We ran DFT (r2SCAN) on Sr2BeZn3P4 (strontium beryllium zinc phosphide) (P-3m1) and found that its formation energy is -0.8 eV per atom.